Compound & Case & Functional & Remark & Calculated change in the band gap on doping (between the host-like band edges) [eV] \\
\hline
Bi-doped 3C-SiC (F-43m) with 3.7% of the Si sites substituted (1.8×10²¹ cm⁻³) & periodic dopants in the neutral charge state, lattice vectors of the r2SCAN-relaxed undoped host, spin-orbit effects omitted & HSE06 on r2SCAN geometries & this method missed its lab check & -0.070 \\
R3m-phase InGaZnO$_4$ doped on the In site at Sn/(Sn + In) = 11.1 at.% (1.4×10²¹ Sn atoms/cm³) & crystal with separate Ga and Zn layers, neutral dopants in a periodic supercell, undoped r2SCAN lattice parameters, without SOC & HSE06 on r2SCAN geometries & this method missed its lab check & -0.271 \\
Te-doped 3C-SiC (F-43m) with 3.12% of the Si sites substituted (1.5×10²¹ cm⁻³) & periodically repeated neutral impurity with -43m point symmetry, at the pure host's r2SCAN lattice constants, SOC not included & HSE06 on r2SCAN geometries & this method missed its lab check; another form is close in energy, and other methods may prefer it & -0.171 \\
germanium (space group Fd-3m) substitutionally doped with indium to 8.1×10²⁰ atoms/cm³ (1.85 atomic percent) & periodic dopants in the neutral charge state, undoped r2SCAN lattice vectors, spin-orbit effects omitted, bottom of the conduction band taken at L & HSE06 on r2SCAN geometries & this method missed its lab check; the band edge that is followed isn't the host's outermost in this method & -0.137 \\
heavily doped GaAs (F-43m) with 3.12% substitution of As by Ge ([Ge] = 6.9×10²⁰ cm⁻³) & periodic dopants in the neutral charge state, lattice vectors of the r2SCAN-relaxed undoped host, spin-orbit effects omitted & TASK on r2SCAN geometries & the same calculation in HSE06 missed its lab check & -0.067 \\
heavily doped SiGe (F-43m) with 3.7% substitution of Si by Sn ([Sn] = 8.7×10²⁰ cm⁻³) & periodically doped ordered alloy, neutral impurities, r2SCAN cell parameters from before doping, excluding SOC & TASK on r2SCAN geometries & the same calculation in HSE06 missed its lab check & -0.053 \\
SnO2 (P42/mnm) with Ge on 2.08% of the Sn sites (5.7×10²⁰ cm⁻³) & periodic array of neutral dopants, at the undoped r2SCAN lattice, no spin-orbit coupling & r²SCAN & the same calculation in HSE06 missed its lab check & -0.070 \\
F-43m phase of InP with Cd-for-In substitution at 6.25% of the In positions (doping level 1.2×10²¹ cm⁻³) & regular array of uncharged dopant atoms, r2SCAN+rVV10-optimized cell of the undoped host, spin-orbit effects omitted & LAK on r2SCAN geometries & the same calculation in HSE06 missed its lab check & -0.023 \\
heavily doped InP (F-43m) with 1.56% substitution of P by Si ([Si] = 3.1×10²⁰ cm⁻³) & regular array of uncharged dopant atoms, r2SCAN+rVV10-optimized cell of the undoped host, spin-orbit effects omitted & r²SCAN & the same calculation in HSE06 missed its lab check & -0.063 \\
germanium (space group Fd-3m) substitutionally doped with silicon to 6.8×10²⁰ atoms/cm³ (1.56 atomic percent) & periodic dopants in the neutral charge state, undoped r2SCAN lattice vectors, spin-orbit effects omitted, bottom of the conduction band taken at L & LAK on r2SCAN geometries & the same calculation in HSE06 missed its lab check & 0.013 \\
tetragonal SnO$_2$ (P42/mnm) with 2.08% of the O atoms replaced by F (1.1×10²¹ cm⁻³) & periodic dopants in the neutral charge state, lattice vectors of the r2SCAN-relaxed undoped host, spin-orbit effects omitted & LAK on r2SCAN geometries & the same calculation in HSE06 missed its lab check & -0.063 \\
heavily doped InAs (F-43m) with 3.7% substitution of In by Zn ([Zn] = 6.6×10²⁰ cm⁻³) & regular array of uncharged dopant atoms, r2SCAN+rVV10-optimized cell of the undoped host, spin-orbit effects omitted & LAK on r2SCAN geometries & the same calculation in HSE06 missed its lab check & -0.008 \\
rhombohedral (R3m) InGaZnO$_4$ in which 6.25% of the In is replaced by Zr ([Zr] = 7.7×10²⁰ cm⁻³) & crystal with separate Ga and Zn layers, neutral dopants in a periodic supercell, undoped r2SCAN lattice parameters, without SOC & r²SCAN & the same calculation in HSE06 missed its lab check & 0.039 \\
germanium (space group Fd-3m) substitutionally doped with bismuth to 3.4×10²⁰ atoms/cm³ (0.781 atomic percent) & periodic dopants in the neutral charge state, undoped r2SCAN lattice vectors, spin-orbit effects omitted, bottom of the conduction band taken at L & HSE06 on r2SCAN geometries & this method missed its lab check; the band edge that is followed isn't the host's outermost in this method & -0.037 \\
β polymorph of Ga$_2$O$_3$ (C2/m) with 6.3×10²⁰ aluminum atoms per cm³ in place of 1.67% of its gallium atoms & ordered array of neutral impurities, 6 nearest-neighbor O, pure host's r2SCAN lattice, local symmetry C$_s$, spin-orbit coupling neglected & r²SCAN & the same calculation in HSE06 missed its lab check; another form is close in energy, and other methods may prefer it & 0.010 \\
3C-SiC (F-43m) with Sn on 6.25% of the Si sites (3.0×10²¹ cm⁻³) & periodic array of neutral dopants, at the undoped r2SCAN lattice, no spin-orbit coupling & LAK on r2SCAN geometries & the same calculation in HSE06 missed its lab check & -0.035 \\
germanium (space group Fd-3m) substitutionally doped with antimony to 2.0×10²⁰ atoms/cm³ (0.463 atomic percent) & periodic dopants in the neutral charge state, undoped r2SCAN lattice vectors, spin-orbit effects omitted, bottom of the conduction band taken at L & LAK on r2SCAN geometries & the same calculation in HSE06 missed its lab check & -0.007 \\
heavily doped InP (F-43m) with 1.56% substitution of In by Cd ([Cd] = 3.1×10²⁰ cm⁻³) & regular array of uncharged dopant atoms, r2SCAN+rVV10-optimized cell of the undoped host, spin-orbit effects omitted & LAK on r2SCAN geometries & the same calculation in HSE06 missed its lab check & -0.029 \\
3C-SiC:Sn (F-43m, 1.56% of C sites, [Sn] = 7.6×10²⁰ cm⁻³) & periodic dopants in the neutral charge state, lattice vectors of the r2SCAN-relaxed undoped host, spin-orbit effects omitted & r²SCAN & the same calculation in HSE06 missed its lab check; other states lie between the host-like edges & 0.115 \\
S-doped GaN (P63mc, 2.78% of N sites substituted, 1.2×10²¹ cm⁻³) & periodic dopants in the neutral charge state, lattice vectors of the r2SCAN-relaxed undoped host, spin-orbit effects omitted & TASK on r2SCAN geometries & the same calculation in HSE06 missed its lab check & 0.000 \\
SiGe (F-43m) with Sn on 3.12% of the Si sites (7.3×10²⁰ cm⁻³) & ordered alloy, periodic array of neutral dopants, at the undoped r2SCAN lattice, no spin-orbit coupling & TASK on r2SCAN geometries & the same calculation in HSE06 missed its lab check & -0.039 \\
GaN in the P63mc structure containing 6.1×10²⁰ sulfur impurities per cubic centimeter on 1.39% of the nitrogen lattice positions & periodic dopants in the neutral charge state, lattice vectors of the r2SCAN-relaxed undoped host, spin-orbit effects omitted & LAK on r2SCAN geometries & the same calculation in HSE06 missed its lab check & 0.015 \\
GaAs (F-43m) with Sn on 1.56% of the Ga sites (3.4×10²⁰ cm⁻³) & periodic array of neutral dopants, at the undoped r2SCAN lattice, no spin-orbit coupling & LAK on r2SCAN geometries & the same calculation in HSE06 missed its lab check & -0.035 \\
Si3Ge (P-4m2) with Al on 2.08% of the Si sites (7.5×10²⁰ cm⁻³) & ordered alloy, periodic array of neutral dopants, site beside 2 Si and 2 Ge, at the undoped r2SCAN lattice, site symmetry mm2, no spin-orbit coupling & LAK on r2SCAN geometries & the same calculation in HSE06 missed its lab check; another form is close in energy, and other methods may prefer it & -0.056 \\
SiGe (F-43m) with Tl on 1.56% of the Ge sites (3.7×10²⁰ cm⁻³) & ordered alloy, periodic array of neutral dopants, at the undoped r2SCAN lattice, no spin-orbit coupling & LAK on r2SCAN geometries & the same calculation in HSE06 missed its lab check & -0.123 \\
heavily doped GaAs (F-43m) with 3.12% substitution of As by S ([S] = 6.9×10²⁰ cm⁻³) & periodic dopants in the neutral charge state, lattice vectors of the r2SCAN-relaxed undoped host, spin-orbit effects omitted & HSE06 on r2SCAN geometries & this method missed its lab check & -0.107 \\
Si$_3$Ge:P (host space group P-4m2, [P] = 2.5×10²⁰ cm⁻³, 0.694% of Si sites) & ordered alloy, periodic array of neutral dopants, site beside 4 Si, at the undoped r2SCAN lattice, site symmetry -42m, no spin-orbit coupling & LAK on r2SCAN geometries & the same calculation in HSE06 missed its lab check; another form is close in energy, and other methods may prefer it & -0.002 \\
germanium (space group Fd-3m) substitutionally doped with arsenic to 3.4×10²⁰ atoms/cm³ (0.781 atomic percent) & periodic dopants in the neutral charge state, undoped r2SCAN lattice vectors, spin-orbit effects omitted, bottom of the conduction band taken at L & TASK on r2SCAN geometries & the same calculation in HSE06 missed its lab check; the band edge that is followed isn't the host's outermost in this method & -0.026 \\
heavily doped SiGe (F-43m) with 1.56% substitution of Ge by Sn ([Sn] = 3.7×10²⁰ cm⁻³) & periodically doped ordered alloy, neutral impurities, r2SCAN cell parameters from before doping, excluding SOC & r²SCAN & the same calculation in HSE06 missed its lab check & -0.012 \\
As-doped 3C-SiC (F-43m) with 3.7% of the Si sites substituted (1.8×10²¹ cm⁻³) & periodic dopants in the neutral charge state, lattice vectors of the r2SCAN-relaxed undoped host, spin-orbit effects omitted & LAK on r2SCAN geometries & the same calculation in HSE06 missed its lab check & -0.052 \\
2H-WS$_2$:P (P63/mmc, [P] = 5.7×10²⁰ cm⁻³, 1.56% of S sites) & periodically doped bulk layered solid, neutral dopants, cell held at the pristine r2SCAN+rVV10 size and shape, no spin-orbit interaction & r2SCAN on r2SCAN+rVV10 geometries & the same calculation in HSE06 missed its lab check & -0.051 \\
R3m-phase InGaZnO$_4$ doped on the In site at Sc/(Sc + In) = 25 at.% (3.1×10²¹ Sc atoms/cm³) & crystal with separate Ga and Zn layers, neutral dopants in a periodic supercell, undoped r2SCAN lattice parameters, without SOC & TASK on r2SCAN geometries & the same calculation in HSE06 missed its lab check & 0.294 \\